CdMg₄Te₅ [R3m] by DFT-r2SCAN -> hole eff. mass (directional harmonic avg.) 0.426 m_0
Ti2PdNiSi4 [Pm], at 1.5 GPa by AM05 -> average DOS within approximately ±0.2 eV of the Fermi level 0.450 states/eV per atom